Calculated properties

Compound & Symmetry & Functional & Magnitude of C$_Q$(Al) [MHz] & Maximum aluminum nuclear quadrupole resonance (NQR) frequency [MHz] & Principal EFG component V$_{zz}$ at the Si site [×10²¹ V/m²] & EFG asymmetry parameter η at the Si site \\
\hline
Zr3Al3Si2 & P-62m & r2SCAN & 4.88 & 1.45 & -1.53 & 0.00 \\